Formula & Symmetry & System & Method & Remark & Result \\
\hline
reaction Co(EtCp)2(g) + 2 Al(CH3)2Cl(g) + 11/2 H2(g) → CoAl(s) + Al(CH3)Cl2(g) + 7 C2H4(g) + 2 CH3(g) + CH4(g) & - & - & r²SCAN+rVV10//rev-vdW-DF2 & this method missed its lab check, putting depositions too far uphill & E_elec(products) − E_elec(reactants) 3.63 eV; Gibbs free energy of reaction at 200 °C and 1 bar partial pressure of each gas 1.66 eV; Gibbs free energy of reaction at 300 °C and 1 bar partial pressure of each gas 1.17 eV; Gibbs free energy of reaction at 400 °C and 1 bar partial pressure of each gas 0.70 eV \\
Ge monolayer on Si(001)-(2×1), bare except at the reaction site & - & reaction C2H5* → H* + C2H4(g) (β-hydride elimination; the group's β H atom goes to a surface Ge atom that is two bonds from its site) at the two atoms of one dimer (Ge-C2H5 and Ge-H), 2.36 nm² cell & RPBE//r²SCAN+rVV10 & not checked against measurements; a spin crossing wasn't calculated; a state with two lone dangling bonds may have a lower, spin-polarized form & activation energy 1.73 eV; backward barrier from the adsorbed products 0.38 eV \\
SiH2Cl2* → SiH2Cl* + Cl* on Si-terminated CoSi2(111) with 16.1 Si/nm² preadsorbed & - & 1.12 nm² cell & harmonic transition-state theory on rev-vdW-DF2 & this method missed its lab check on clean surfaces' barriers & log10 of the rate constant of the forward reaction in s⁻¹ at 200 °C 5.0; log10 of the rate constant of the forward reaction in s⁻¹ at 300 °C 6.2; log10 of the rate constant of the forward reaction in s⁻¹ at 400 °C 7.1; lg(k_rev/s⁻¹) at 300 °C, site-normalised, unit coverages -0.9; log10 of the reactive uptake coefficient per gas-surface collision at T = 300 °C -6.9 \\
α-GeTe & R3m & substitutional K impurity at the Ge site, in the growth that favours it most, with chemical potentials relative to the elements of -2.15 eV for K and 0 eV for Ge & r²SCAN+rVV10 with HSE06 band edges + a hydrogenic model with r²SCAN's band mass & not checked against measurements & charge-state 0 formation energy (EF at the VB maximum) 0.76 eV \\
single Mg atom on freestanding monolayer h-BN with one B vacancy & - & where it lands & r²SCAN+rVV10 & - & net atomic charge of Mg from Bader analysis 1.70 e; local magnetic moment on the Mg atom from Hirshfeld partitioning 0.02 μ_B; total spin moment M_tot 1 μ_B; minimum Mg–N separation 1.90 Å \\
gas-phase reaction Ti(N(CH3)2)4 + cyclo[CH2SiH2CH2SiH2] → Ti(CH2SiH2CH2SiH2N(CH3)2)(N(CH3)2)3 & - & second reactant: a molecular model of a carbosilane ring of two Si; surface modeled: a low-k organosilicate & ωB97X-D3(BJ) & - & R_Ti–N (reacting bond in reactant 1) 1.90 Å; Mayer bond order (MBO) of the reactive Ti–N bond in the first reactant 0.96; Hirshfeld atomic charge on titanium in reactant 1 0.51 e; Si–C bond length (reacting bond, second reactant) 1.89 Å; MBO of the reacting Si–C bond in reactant 2 1.03; q(Si) (Hirshfeld, reacting atom of reactant 2) 0.34 e \\
monoclinic ZrO2 (P21/c) alloyed with Te at 12.5% of the metal sites & - & stress-free, one quasi-random Zr28Te4O64 cell & r²SCAN & not checked against measurements & minimum pseudocubic lattice parameter 5.196 Å; middle pseudocubic lattice parameter 5.225 Å; longest pseudocubic axis 5.398 Å \\
Ga/Nb co-doped orthorhombic Pbcn Hf0.5Zr0.5O2 with 12.5% Ga and 12.5% Nb on the cation sites & - & stress-free, one quasi-random Hf12Zr12Ga4Nb4O64 cell & r²SCAN+rVV10 & - & cell volume normalised by the number of cation sites 35.35 Å³ \\